We ran Boltzmann equation in r2SCAN, with In's mass set to 69.7 on hexagonal InO3Y in P6_3cm (temperature: 300, mass of: In, mass: 69.7) and found that its coherence fraction κ_C/(κ_P + κ_C) at 300 K from r2SCAN BTE calculations with one element's mass modified is 5.29 %, its 4-phonon to total scattering rate ratio τ_4ph⁻¹/τ_tot⁻¹ for heat-carrying modes with one element's mass rescaled (phonon BTE, r2SCAN, 300 K) is 2.9 %, its phonon MFP at 50% κ_L accumulation at 300 K from the r2SCAN BTE with the atomic mass of one element modified is 102.5 nm, its κ_ph,a (300 K, r2SCAN BTE, modified mass for one atomic species) is 11.99 W/m-K, its phonon thermal conductivity along the b axis at T = 300 K from r²SCAN Boltzmann transport calculations with the mass of one atomic species modified is 11.99 W/m-K and its c-axis lattice thermal conductivity at 300 K from the Boltzmann transport equation in r2SCAN with the atomic mass of one element altered is 13.76 W/m-K.
When rocksaline MgMoN2 is calculated with Kwant, on bands from HSE06 with spin-orbit coupling (remark: or more, for an indirect gap, without phonons), the zero-bias tunnelling resistance-area product R_0A is 5 log₁₀ of Ω cm².
We ran r2SCAN+rVV10 on Se4SnSr2 in Ama2 and found that its bulk elastic modulus is 32 GPa.
When monoclinic As2Zn is calculated with r²SCAN (remark: without LO-TO splitting), the highest Γ-point phonon frequency is 271 1/cm.
When Gd3CuO6 in P-1 is calculated with r²SCAN, the bulk elastic modulus is 141 GPa.
We ran r²SCAN on Cu2MnSe8Ti3 in R-3m and found that its density is 5.44 g cm⁻³, its E_hull (compound itself excluded from the hull) is 10 meV per atom, its E_coh per atom is 4.24 eV/atom and its electronic DOS g(E_F) is 0.28 per eV per atom.
We ran AMSET without the carriers' screening of phonons (r2SCAN's bands fitted to HSE06's, with spin-orbit coupling) on CuGaSTe in Cc and found that its μ_h (AMSET, 600 K) is 43 cm²/(V s), its (S²σ)_max for hole doping (AMSET, T = 600 K) is 20.5 μW/(cm K²), its AMSET thermopower at 600 K for 10¹⁹ cm⁻³ hole doping is 369 uV/K, its dimensionless figure of merit at 600 K, optimized over hole concentration, for an assumed phonon thermal conductivity is 0.63, its AMSET-calculated p-type mobility at 600 K along the axis with the second-highest mobility is 35 cm²/(V s) and its inverse hole lifetime due to polar phonons in the impurity-free crystal at 600 K is 55.7 per ps.
When Al3GaN4 in Pm is calculated with r²SCAN, the conduction-band effective mass is 0.30 m_e.
We ran r2SCAN, for the best-conducting or the mean polarisation on W2Mn3Si in P63/mmc (remark: above a zero of ε1 at 1.02 eV that is too damped to count) and found that its lowest plasmon energy ħω_p (highest-conductivity or averaged polarization) is 23.43 eV.
We ran r2SCAN+U on CrVO4-type O4PTi in Cmcm and found that its heat of formation is -2.88 eV/atom.
When CdMg2O4Zn in I-42m is calculated with ensemble Monte Carlo (on r2SCAN's valleys corrected by HSE06), the Monte Carlo electron mobility along the field is 340 cm²/(V s), the average energy per electron in an electric field of 300 kV/cm is 0.428 eV, the electron ⟨v⟩ over the first 50 nm travelled at F = 300 kV/cm is 2.16 10⁷ cm/s and the electron drift velocity under an applied field of 300 kV/cm is 2.39 10⁷ cm/s.
We ran r²SCAN on the GeLa2Pt3 (0001) surface in R-3m and found that its surface energy σ is 0.99 J/m2.
We ran r2SCANh on Bi6MoO12 in R-3 and found that its magnetic moment per atom is 0.00 Bohr magnetons per atom.
When CuAlTe2 in I-42d is calculated with B3LYP, the heat of formation is -0.62 eV/atom.
We ran a model fitted to full electron-phonon transport (PBEsol, on bands fitted to HSE06's) on BeO2Zn in Pna2_1 (carriers: electrons) and found that its peak thermoelectric power factor for electron doping is 5 μW/(cm K²).
When In2O4Sr in Fd-3m is calculated with r²SCAN, the magnetic moment per atom is 0.00 Bohr magnetons per atom.